Simulation summary

compound  space group  method  calculated smallest direct gap [eV]
SrBi2Al2O7  R32, No. 155  DD-r2SCANH  6.008